PBEsol gives rhombohedral In3Al2AsSb4 (R3m) (-1.5% biaxial strain in the (0001) plane) a wavenumber of the lowest-lying optical phonon at the Brillouin zone centre (negative if imaginary) of 26.38 cm-1. PBEsol predicts that tetragonal TaFePtPd (I-4m2) has a wavenumber of the lowest-lying optical phonon at the Brillouin zone centre (negative if imaginary) of 120.2 cm-1. PET-MAD-S 1.6 (machine-learned potential) predicts that trigonal NaCaScF6 (P3) has a wavenumber of the lowest-lying optical phonon at the Brillouin zone centre (negative if imaginary) of 60.52 cm-1. r2SCAN+D3(BJ) predicts that monoclinic C6Br4O6Ru2 (C2/m) (at 0.5 GPa) has a wavenumber of the lowest-lying optical phonon at the Brillouin zone centre (negative if imaginary) of 36.72 cm-1. r2SCAN predicts that cubic Hf3TiRh4P4 (P-43m) (on the lattice of Hf3TiRh4As4) has a wavenumber of the lowest-lying optical phonon at the Brillouin zone centre (negative if imaginary) of 104.5 cm-1. PBEsol predicts that ilmenite-type sodium niobate has a wavenumber of the lowest-lying optical phonon at the Brillouin zone centre (negative if imaginary) of 158.5 cm-1, an orientationally averaged electronic relative permittivity εr,∞ of 4.005, a mean long-wavelength refractive index of 2.001 and an optical anisotropy Δn (ne − no) of -0.419. BEEF-vdW predicts that rhombohedral TlBiS2 (thallium bismuth sulfide) (R3m) (on the lattice of TlBiSe2) has a wavenumber of the lowest-lying optical phonon at the Brillouin zone centre (negative if imaginary) of 20.26 cm-1. HSE03 predicts that orthorhombic RhPtAl2 (Cmmm) (on the lattice of RhNiAl2) (remark: doubtful: it relaxed to a cell whose proportions differ from the given one's by over 8%) has a wavenumber of the lowest-lying optical phonon at the Brillouin zone centre (negative if imaginary) of 86.75 cm-1. r2SCAN predicts that tetragonal Hg4S2SeTe (P-4m2) has a wavenumber of the lowest-lying optical phonon at the Brillouin zone centre (negative if imaginary) of 10.37 cm-1. PET-OMat-S (machine-learned potential) predicts that tetragonal Pt5GaP (P4/mmm) (on the lattice of Pt5SnP) has a wavenumber of the lowest-lying optical phonon at the Brillouin zone centre (negative if imaginary) of 42.63 cm-1. PBEsol gives orthorhombic HfO2 (hafnium oxide) (Pmn2_1) (+3.38% shear strain between [100] and [010]) a wavenumber of the lowest-lying optical phonon at the Brillouin zone centre (negative if imaginary) of 114.2 cm-1, an orientationally averaged electronic relative permittivity εr,∞ of 5.112 and a mean long-wavelength refractive index of 2.261. In experiments on unstrained HfO2 (phase not stated), the electronic permittivity is 4 (refractive index squared) and the refractive index is 1.95 (infrared). PET-MAD-S 1.6 (machine-learned potential) gives cubic Cs3OI (Pm-3m) a wavenumber of the lowest-lying optical phonon at the Brillouin zone centre (negative if imaginary) of -62.35 cm-1. PBEsol gives rhombohedral LiScSeTe (R3m) a wavenumber of the lowest-lying optical phonon at the Brillouin zone centre (negative if imaginary) of 108.2 cm-1. HSE12s predicts that EuCuSF (P4/nmm) has a wavenumber of the lowest-lying optical phonon at the Brillouin zone centre (negative if imaginary) of 66.53 cm-1. r2SCAN predicts that Heusler TiPd2Sn has a wavenumber of the lowest-lying optical phonon at the Brillouin zone centre (negative if imaginary) of 88.03 cm-1. SevenNet-l3i5 (machine-learned potential) gives BaAgC2 (P4/mmm) a wavenumber of the lowest-lying optical phonon at the Brillouin zone centre (negative if imaginary) of -152.2 cm-1.